First-principles data

When Nb2Mn in I4/mcm is calculated with PBEsol, the magnetic moment per atom is 0.15 μ_B/atom.
When FeO4Ta in I-4m2 (-1.2% (001) biaxial strain) is calculated with r2SCAN, the magnetic moment per atom is 0.00 μ_B/atom.